{"formula": "orthorhombic Ag2HgSiTe4", "sg": "Pmn21, No. 31", "xc": "TASK", "average electron effective mass [m_0]": 0.11}
{"formula": "α-beryllium oxide", "case": "+6.75% shear strain between [1-100] and [11-20]", "xc": "PBEsol+D3(BJ)", "lowest ω_opt(Γ) (< 0 if imaginary) [cm^-1]": 314.7, "mean clamped-ion dielectric constant": 3.134, "directionally averaged long-wavelength refractive index": 1.770, "experiment": "unstrained BeO (P63mc): electronic permittivity 3 (optical dielectric constant); unstrained BeO (bromellite, P63mc): refractive index 1.725"}